Task: estimate the rev-vdW-DF2 result for solid Sn(C6H6NSe)(Me)2Cl (C6H6NSe has SMILES Cc1cccnc1[Se-]) (4 formula units per primitive cell of the P21/c molecular crystal).
Answer: shortest intermolecular H-H contact 2.25 Å and shortest intermolecular Sn-Cl contact 4.11 Å